DFT results

## bare Cu(111), surface Cu atom (bonded to 9 Cu, and to Cl of the adsorbate; 0.1 Å above the adsorbate-free surface's top heavy atom; one of 6 alike) beside the adsorbed product of the step SiH2Cl* → SiH2* + Cl* (earlier: SiH2Cl2 dissociates at its bond to Cl), coverage 1.14 per nm²
r²SCAN on r²SCAN+rVV10 geometries results
remark: the product may have lower forms
ground-state q_Bader(Cu): 0.14 e
final-state partial charge on Cu from Bader analysis, including the charge of the core hole: 0.64 e
highest minus lowest initial-state Cu 2p3/2 core-level shift (CLS) among like atoms: 0.19 eV